{"formula": "GeSe glass", "case": "reaction Ge-Se + H2 → Ge-H + H-Se of one molecule with one Ge-Se bond, one representative reaction site, 2.4 Å bond, target Ge linked to 2 Se and 2 Ge, leaving-group Se linked to 2 Ge at 96° to that bond", "xc": "PBE0-D3(BJ) on r2SCAN+rVV10 geometries", "remark": "barely checked against measurements; a learned potential made the glass; probably about 0.2 eV too low, to judge by coupled cluster on molecules", "transition-state energy relative to the gas-phase molecule and pristine glass [eV]": 2.15, "barrier height from the molecule's lowest-energy configuration adjacent to the bond [eV]": 2.17}
{"formula": "OSG network (SiCOH) of composition Si32C16O48H32 whose bridging units are 25% CH2", "case": "reaction Si-C + CH3OH → Si-OCH3 + H-C of one molecule with one Si-C bond, one representative site, d(Si–C) = 1.85 Å, attacked Si bound to 2 O + 2 C, leaving C to 2 H + 2 Si, ∠Si–C–X = 109°, 109°, 110°", "xc": "r2SCAN+rVV10", "remark": "barely checked against measurements; the glass is a bond-switching model; probably about 0.2 eV too low, to judge by coupled cluster on molecules", "transition-state energy relative to the gas-phase molecule and pristine glass [eV]": 1.79, "barrier height from the molecule's lowest-energy configuration adjacent to the bond [eV]": 2.00}
{"formula": "amorphous silicon oxycarbide with 9% C and no H (modelled as Si42C10O64)", "case": "reaction Si-O + CH3OH → Si-OCH3 + H-O of one molecule with one Si-O bond, at one 1.67 Å bond picked for a low transition state, with the attacked Si bonded to 4 O, and the leaving O to 2 Si at an angle of 158° to the bond", "xc": "PBE0-D3(BJ) on r2SCAN+rVV10 geometries", "remark": "barely checked against measurements; the glass is a bond-switching model; probably about 0.2 eV too low, to judge by coupled cluster on molecules", "transition-state energy relative to the gas-phase molecule and pristine glass [eV]": -0.47}
{"formula": "amorphous SiOₓ with x = 1.75 (modelled as Si40O70)", "case": "reaction Si-Si + HCl → Si-Cl + H-Si of one molecule with one Si-Si bond, at one 2.29 Å bond picked as typical, with the attacked Si bonded to 3 O and 1 Si, and the leaving Si to 3 O and 1 Si at angles of 108°, 109° and 111° to the bond", "xc": "rev-vdW-DF2 on r2SCAN+rVV10 geometries", "remark": "barely checked against measurements; the glass is a bond-switching model; other bonds change too; probably about 0.2 eV too low, to judge by coupled cluster on molecules", "transition-state energy relative to the gas-phase molecule and pristine glass [eV]": 1.80, "barrier height from the molecule's lowest-energy configuration adjacent to the bond [eV]": 2.21}
{"formula": "H-terminated Si(100)-(2×1) (one H per dimer atom)", "case": "etch step (*Si)2(*SiH)Si• + Cl2(g) → (*Si)2(*SiH)SiCl + Cl(g) (the dangling bond taking Cl from Cl2), cell area 1.18 nm²", "xc": "RPBE//r2SCAN+rVV10", "remark": "r2SCAN+rVV10 missed its lab check on barriers; semilocal DFT tends to lower or remove radicals' barriers; without the halogen atom's spin-orbit coupling", "TS energy relative to isolated reactants [eV]": 0.24}
{"formula": "MgSiO3 glass", "case": "reaction Si-O + H2 → Si-H + H-O of one molecule with one Si-O bond, avg. over 3 typical bond sites", "xc": "rev-vdW-DF2 on r2SCAN+rVV10 geometries", "remark": "barely checked against measurements; a learned potential made the glass; probably about 0.2 eV too low, to judge by coupled cluster on molecules; the search is unsure in glasses with a metal; at some sites a higher saddle may lie on the way", "transition-state energy relative to the gas-phase molecule and pristine glass [eV]": 2.52}
{"formula": "amorphous SiO2 with one OH group to six Si (modelled as Si36O75H6)", "case": "reaction Si-OH + H2S → Si-SH + H2O of one molecule with one Si-OH bond, mean over 3 typical bonds", "xc": "r2SCAN on r2SCAN+rVV10 geometries", "remark": "barely checked against measurements; the glass is a bond-switching model; probably about 0.2 eV too low, to judge by coupled cluster on molecules; at some sites a higher saddle may lie on the way", "transition-state energy relative to the gas-phase molecule and pristine glass [eV]": 1.84, "barrier height from the molecule's lowest-energy configuration adjacent to the bond [eV]": 1.94}
{"formula": "Ge(100)-(2×1):H with one H on each dimer atom", "case": "etch step Br(g) → Br (on its neighbour Ge), with none of the surface's bonds parted (the first reaction of Br• near the Ge-Ge back bond of (*Ge)GeBr3; once the site has reacted with 2 HBr), 1.28 nm² supercell", "xc": "r2SCAN+rVV10", "remark": "this method missed its lab check on barriers; a barrierless path may exist; a lower path may exist; another bond may react more easily; its electronic state is in doubt; semilocal DFT tends to lower or remove radicals' barriers; the etchant has already bound at the start; the saddle may be that of another motion; without the halogen atom's spin-orbit coupling", "transition state energy with respect to the separated reactants [eV]": -0.82}
{"formula": "ZrSiO4 glass", "case": "reaction Zr-O + NH3 → Zr-NH2 + H-O of one molecule with one Zr-O bond, lowest value found among bonds of this type", "xc": "rev-vdW-DF2 on r2SCAN+rVV10 geometries", "remark": "barely checked against measurements; a learned potential made the glass; probably about 0.2 eV too low, to judge by coupled cluster on molecules; the search is unsure in glasses with a metal; the attacked bond doesn't fully break", "transition-state energy relative to the gas-phase molecule and pristine glass [eV]": 0.24}
{"formula": "amorphous SiOₓ with x = 1.5 (modelled as Si44O66)", "case": "reaction Si-Si + H2 → Si-H + H-Si of one molecule with one Si-Si bond, at one 2.41 Å bond picked as typical, with the attacked Si bonded to 4 Si, and the leaving Si to 2 O and 2 Si at angles of 102°, 110° and 118° to the bond", "xc": "r2SCAN+rVV10", "remark": "barely checked against measurements; the glass is a bond-switching model; other bonds change too; probably about 0.2 eV too low, to judge by coupled cluster on molecules", "transition-state energy relative to the gas-phase molecule and pristine glass [eV]": 2.18, "barrier height from the molecule's lowest-energy configuration adjacent to the bond [eV]": 2.31}
{"formula": "H-containing amorphous SiOCN (11 at.% H, simulated as Si40O40N18C10H14)", "case": "reaction Si-C + HBr → Si-Br + H-C of one molecule with one Si-C bond, one representative site, d(Si–C) = 1.84 Å, attacked Si bound to 1 O + 3 C, leaving C to 2 H + 2 Si, ∠Si–C–X = 105°, 109°, 114°", "xc": "rev-vdW-DF2 on r2SCAN+rVV10 geometries", "remark": "barely checked against measurements; the glass is a bond-switching model; probably about 0.2 eV too low, to judge by coupled cluster on molecules; the highest of 2 saddles; a higher saddle may lie on the way", "transition-state energy relative to the gas-phase molecule and pristine glass [eV]": 2.40, "barrier height from the molecule's lowest-energy configuration adjacent to the bond [eV]": 3.00}
{"formula": "amorphous GeSe2", "case": "reaction Se-Se + HCl → Se-Cl + H-Se of one molecule with one Se-Se bond, at one 2.34 Å bond picked for a low transition state and for a low product, with the attacked Se bonded to 1 Se and 1 Ge, and the leaving Se to 1 Se and 1 Ge at an angle of 101° to the bond", "xc": "r2SCAN on r2SCAN+rVV10 geometries", "remark": "barely checked against measurements; a learned potential made the glass; other bonds change too; probably about 0.2 eV too low, to judge by coupled cluster on molecules; the highest of 2 saddles; the attacked bond doesn't fully break; counted from a lower form of the glass", "transition-state energy relative to the gas-phase molecule and pristine glass [eV]": 1.22}
{"formula": "WO3 glass", "case": "reaction W-O + H2S → W-SH + H-O of one molecule with one W-O bond, at one 1.7 Å bond picked for a low transition state, with the attacked W bonded to 4 O, and the leaving O to 1 W", "xc": "PBE0-D3(BJ) on r2SCAN+rVV10 geometries", "remark": "barely checked against measurements; a learned potential made the glass; other bonds change too; its cells are open ones, with large voids; probably about 0.2 eV too low, to judge by coupled cluster on molecules; the search is unsure in glasses with a metal; the attacked bond doesn't fully break", "transition-state energy relative to the gas-phase molecule and pristine glass [eV]": -0.17}
{"formula": "TiSi2O6 glass", "case": "reaction Ti-O + NH3 → Ti-NH2 + H-O of one molecule with one Ti-O bond, at a representative 1.79 Å Ti–O bond, with the attacked Ti coordinated by 4 O, and the leaving O by 1 Si and 1 Ti at 129° to that bond", "xc": "rev-vdW-DF2 on r2SCAN+rVV10 geometries", "remark": "barely checked against measurements; a learned potential made the glass; probably about 0.2 eV too low, to judge by coupled cluster on molecules; the search is unsure in glasses with a metal; the attacked bond doesn't fully break", "transition-state energy relative to the gas-phase molecule and pristine glass [eV]": 1.16}
{"formula": "hydrogenated amorphous silicon carbide (a-SiC:H, 42 at.% H, Si40C44H60 cell)", "case": "reaction Si-C + HCl → Si-Cl + H-C of one molecule with one Si-C bond, one 1.9 Å bond, chosen for its low-lying saddle point, between the attacked Si (bonded to 4 C) and the leaving C (bonded to 4 Si, at 84°, 104° and 136° to the bond)", "xc": "r2SCAN on r2SCAN+rVV10 geometries", "remark": "barely checked against measurements; the glass is a bond-switching model; probably about 0.2 eV too low, to judge by coupled cluster on molecules; the highest of 2 saddles", "transition-state energy relative to the gas-phase molecule and pristine glass [eV]": 0.78, "barrier height from the molecule's lowest-energy configuration adjacent to the bond [eV]": 0.64}
{"formula": "Zr2Al2O7 glass", "case": "reaction Al-O + H2 → Al-H + H-O of one molecule with one Al-O bond, avg. over 3 typical bond sites", "xc": "r2SCAN on r2SCAN+rVV10 geometries", "remark": "barely checked against measurements; a learned potential made the glass; probably about 0.2 eV too low, to judge by coupled cluster on molecules; the search is unsure in glasses with a metal; many such bonds gave no path; at some sites the attacked bond doesn't fully break; at some sites a higher saddle may lie on the way", "transition-state energy relative to the gas-phase molecule and pristine glass [eV]": 2.22}
{"formula": "Hf2Si2O5N2 glass", "case": "reaction Hf-N + H2 → Hf-H + H-N of one molecule with one Hf-N bond, cleavage of one 2.05 Å bond selected for a low-lying TS, attacked Hf coordinated to 4 O and 1 N, departing N to 1 Si and 2 Hf at 99° and 122° relative to the cleaved bond", "xc": "r2SCAN+rVV10", "remark": "barely checked against measurements; a learned potential made the glass; probably about 0.2 eV too low, to judge by coupled cluster on molecules; the search is unsure in glasses with a metal; the attacked bond doesn't fully break", "transition-state energy relative to the gas-phase molecule and pristine glass [eV]": 0.66, "barrier height from the molecule's lowest-energy configuration adjacent to the bond [eV]": 0.23}
{"formula": "Nb2O5 glass", "case": "reaction Nb-O + HF → Nb-F + H-O of one molecule with one Nb-O bond, single typical site: bond length 1.9 Å, Nb under attack with 6 O neighbors, departing O with 3 Nb neighbors and angles to the bond of 106° and 131°", "xc": "rev-vdW-DF2 on r2SCAN+rVV10 geometries", "remark": "barely checked against measurements; a learned potential made the glass; probably about 0.2 eV too low, to judge by coupled cluster on molecules; the search is unsure in glasses with a metal; the attacked bond doesn't fully break", "transition-state energy relative to the gas-phase molecule and pristine glass [eV]": 0.24}
{"formula": "α-cristobalite SiO2(101) with 4.9 single silanols per nm²", "case": "reaction O-InMe2* + H → O-InMe* + CH4 (ligand's removal by a hydrogen atom; following O-H* + InMe3 → O-InMe2* + CH4; the grafted In is bonded to one O and one OH of the surface), 1.63 nm² cell", "xc": "HSE06-D3(BJ)//r2SCAN+rVV10 with a CCSD(T) cluster correction", "remark": "not checked against measurements; a lower path may exist", "TS energy relative to isolated reactants [eV]": -0.13, "activation barrier for the reverse reaction, starting from the adsorbed products [eV]": 1.81, "overall energy barrier including desorption (largest rise from any state to a subsequent one) [eV]": 0.22}
{"formula": "clean (10-10) face of GaN", "case": "reaction NH3(g) → NH2* + H* (dissociative adsorption; NH2 goes to the B atom and H to the N atom) at two bonded surface atoms (bare B and bare N), 1.32 nm² supercell", "xc": "RPBE//r2SCAN+rVV10", "remark": "r2SCAN+rVV10 missed its lab check on barriers; a higher saddle may lie on the way", "ETS relative to separated reactants [eV]": 0.64, "reverse barrier [eV]": 1.22}
{"formula": "amorphous TiO2", "case": "reaction Ti-O + CH3OH → Ti-OCH3 + H-O of one molecule with one Ti-O bond, mean over 3 typical bonds", "xc": "r2SCAN+rVV10", "remark": "barely checked against measurements; a learned potential made the glass; probably about 0.2 eV too low, to judge by coupled cluster on molecules; the search is unsure in glasses with a metal; at some sites the attacked bond doesn't fully break; at some sites a higher saddle may lie on the way", "transition-state energy relative to the gas-phase molecule and pristine glass [eV]": 3.60}
{"formula": "β-Si3N4(0001) (NH2: 6.0/nm², NH: 6.0/nm²)", "case": "reaction Al-N-H* + TaCl5 → Al-N-TaCl4* + HCl (next cycle's ligand exchange; following N-H* + AlMe3 → N-AlMe2* + CH4 and then N-AlMe2* + NH3 → N-AlMe(NH2)* + CH4 and then N-AlMe(NH2)* + NH3 → N-Al(NH2)2* + CH4; the grafted Al is bonded to one N and two NH2 of the surface), cell area 1.50 nm²", "xc": "RPBE//r2SCAN+rVV10", "remark": "r2SCAN+rVV10 missed its lab check on barriers; a higher saddle may lie on the way", "TS energy relative to isolated reactants [eV]": 0.22, "back-reaction barrier, largest climb from a minimum to a saddle point [eV]": 0.37}
{"formula": "hydroxylated monoclinic HfO2(-111) with 2.3×10¹⁴ cm⁻² terminal and 2.3×10¹⁴ cm⁻² bridging OH groups", "case": "reaction O-H* + WCl5 → O-WCl4* + HCl (first ligand exchange), 1.31 nm² supercell", "xc": "HSE06-D3(BJ)//r2SCAN+rVV10", "remark": "r2SCAN+rVV10 missed its lab check on barriers; a higher saddle may lie on the way", "ETS relative to separated reactants [eV]": -2.06, "Ea,rev (from adsorbed products) [eV]": 1.25}
{"formula": "a-Si:H supercell of composition H12Si108 (hydrogen atomic fraction 10%)", "case": "reaction Si-H + H2S → Si-SH + H2 of one molecule with one Si-H bond, d(Si–H) = 1.49 Å, site selected for a low-lying TS, Si attacked (1 H + 3 Si), H leaving (bonded to 1 Si)", "xc": "PBE0-D3(BJ) on r2SCAN+rVV10 geometries", "remark": "barely checked against measurements; a learned potential made the glass; other bonds change too; some cells of the glass have a lower form; probably about 0.2 eV too low, to judge by coupled cluster on molecules", "transition-state energy relative to the gas-phase molecule and pristine glass [eV]": 0.99}
{"formula": "Si2N2O glass", "case": "reaction Si-N + CH3OH → Si-OCH3 + H-N of one molecule with one Si-N bond, attack on Si bonded to 1 O and 3 N, at one 1.73 Å bond chosen for a low-energy TS, the leaving N linking 3 Si with angles of 93° and 156° to that bond", "xc": "r2SCAN+rVV10", "remark": "barely checked against measurements; a learned potential made the glass; probably about 0.2 eV too low, to judge by coupled cluster on molecules; the attacked bond doesn't fully break; a higher saddle may lie on the way", "transition-state energy relative to the gas-phase molecule and pristine glass [eV]": 0.90}
{"formula": "As2Se3 glass", "case": "reaction Se-Se + H2O → Se-OH + H-Se of one molecule with one Se-Se bond, bond length 2.37 Å at one typical site, Se under attack bonded to 1 Se and 1 As, leaving Se to 1 Se and 1 As, inclined 101° to the bond", "xc": "r2SCAN+rVV10", "remark": "barely checked against measurements; a learned potential made the glass; probably about 0.2 eV too low, to judge by coupled cluster on molecules", "transition-state energy relative to the gas-phase molecule and pristine glass [eV]": 1.42, "barrier height from the molecule's lowest-energy configuration adjacent to the bond [eV]": 1.72}
{"formula": "Ta2O5 glass", "case": "reaction Ta-O + HBr → Ta-Br + H-O of one molecule with one Ta-O bond, attack on the Ta of an TaO5 unit at one 2.01 Å bond chosen for a low saddle point, leaving O shared by 3 Ta at 100° and 141° to that bond", "xc": "r2SCAN on r2SCAN+rVV10 geometries", "remark": "barely checked against measurements; a learned potential made the glass; probably about 0.2 eV too low, to judge by coupled cluster on molecules; the search is unsure in glasses with a metal; the attacked bond doesn't fully break", "transition-state energy relative to the gas-phase molecule and pristine glass [eV]": 1.06, "barrier height from the molecule's lowest-energy configuration adjacent to the bond [eV]": 0.30}
{"formula": "hydroxylated monoclinic ZrO2(-111) with 4.5 bridging OH/nm²", "case": "reaction O-Zr(C5H5)(NMe2)2* + O3 → O-Zr(C5H5)(NMe2)(NMeCH2-OOOH)* (oxidant's insertion; following O-H* + ZrCp(NMe2)3 → O-Zr(C5H5)(NMe2)2* + HNMe2; the grafted Zr is bonded to two O of the surface), 1.33 nm² supercell", "xc": "RPBE//r2SCAN+rVV10", "remark": "not checked against measurements; a barrierless path may exist; a lower path may exist; a spin crossing wasn't calculated; one determinant describes ozone poorly; other bonds change too", "ETS relative to separated reactants [eV]": 0.56, "reverse barrier relative to an intermediate state [eV]": 2.17}
{"formula": "porous OSG (SiCOH) with CH3/Si = 2/3 (Si27C18O45H54 cell)", "case": "reaction Si-O + H2S → Si-SH + H-O of one molecule with one Si-O bond, for one 1.61 Å Si–O bond chosen for its low-energy transition state, attacked Si coordinated by 4 O, leaving O by 2 Si, Si–O–Si angle 146°", "xc": "r2SCAN+rVV10", "remark": "barely checked against measurements; the glass is a bond-switching model; probably about 0.2 eV too low, to judge by coupled cluster on molecules", "transition-state energy relative to the gas-phase molecule and pristine glass [eV]": 1.42, "barrier height from the molecule's lowest-energy configuration adjacent to the bond [eV]": 1.81}